First-principles data

Compound, Case, Method, Remark, A_iso(¹¹⁵In) [MHz], Axial hyperfine parameter b for indium-115 (with A∥ = a + 2b) [MHz]
bixbyite diindium trioxide, "Si_In–Mg_In center, charge +1, spin 1/2, on the In site with 6 O at a mean 2.18 Å and the In site with 6 O at a mean 2.19 Å, about C1 symmetry, nucleus: In with 6 O at 2.12 to 2.29 Å, 2.24 Å from the atom with the most spin", r2SCAN on HSE06 geometries, "a lower, rearranged state exists; the isotropic part lacks core polarization", -64.2, -2.61